At the WC level, tetragonal Au-Al compound AuAl in P4/nmm shows a density of states within about 0.4 eV of the Fermi level of 0.277 states/eV per atom.

At the DFT-HSE06 level, trigonal titanium tantalum aluminum carbide (Ti$_5$TaAl$_2$C$_4$) in P3m1 shows a density of states within about 0.4 eV of the Fermi level of 0.247 states/eV per atom.

At the vdW-DF2 level, LiAu in P4/nmm (2 + 2 superlattice) (remark: doubtful: it relaxed to a cell whose proportions differ from the given one's by over 8%) shows a density of states within about 0.4 eV of the Fermi level of 0.072 states/eV per atom.

According to DFT-HSE06, hexagonal MoTiCN in P-6 (at the lattice parameters of ZrMoCN) has a density of states within about 0.4 eV of the Fermi level of 0.355 states/eV per atom.

At the DFT-PBEsol level, orthorhombic tantalum niobium nitride (Ta$_5$NbN$_6$) in Imm2 shows a density of states within about 0.4 eV of the Fermi level of 0.129 states/eV per atom, a shear modulus (Hill average) of 193.3 GPa, a Young's modulus (Hill average) of 484.7 GPa, a Poisson's ratio (Hill average) of 0.253, a longitudinal speed of sound in a polycrystal of 6.621 km/s and a transverse speed of sound in a polycrystal of 3.805 km/s.

According to DFT (LDA), HfVO4 in I41md has a density of states within about 0.4 eV of the Fermi level of 0.378 states/eV per atom, a spin polarisation near the Fermi level of 88.53 % and a largest spin moment on one atom of 0.959 μB.

According to DFT-r2SCAN, SnPbC3Si3 in Pm has a density of states within about 0.4 eV of the Fermi level of 0.305 states/eV per atom, a shear modulus (Hill average) of 34.83 GPa, a Young's modulus (Hill average) of 88.59 GPa, a highest zone-centre vibration of the computed cell of 859.2 cm⁻¹, a Poisson's ratio (Hill average) of 0.272 and a longitudinal speed of sound in a polycrystal of 4.399 km/s.

At the DFT-PBEsol level, monoclinic Y-Co-In-Ga compound Y$_4$Co$_4$InGa in C2/m shows a density of states within about 0.4 eV of the Fermi level of 0.865 states/eV per atom, a spin polarisation near the Fermi level of -4.32 %, a shear modulus (Hill average) of 39.18 GPa, a Young's modulus (Hill average) of 104.1 GPa, a highest zone-centre vibration of the computed cell of 240.9 cm⁻¹ and a largest spin moment on one atom of 0.259 μB.

At the DFT-r2SCAN level, orthorhombic Ga$_3$Ni$_3$Co$_3$ZrHf$_2$ in Imm2 shows a density of states within about 0.4 eV of the Fermi level of 0.268 states/eV per atom, a spin polarisation near the Fermi level of 31.48 % and a largest spin moment on one atom of 1.499 μB.

According to LDA (VWN), cubic hafnium arsenide (Hf$_3$As$_4$) in I-43d has a density of states within about 0.4 eV of the Fermi level of 0.221 states/eV per atom.

At the r²SCAN+D4 level, monoclinic Cu-Ag-In compound Cu$_2$Ag$_2$In in Cm shows a density of states within about 0.4 eV of the Fermi level of 0.266 states/eV per atom and an energy of mixing from Ag4In and Cu4In in the I4/m structure of 68.65 meV/atom.

At the DFT-r2SCAN level, C15 NbCr2 in Fd-3m shows a density of states within about 0.4 eV of the Fermi level of 1.025 states/eV per atom.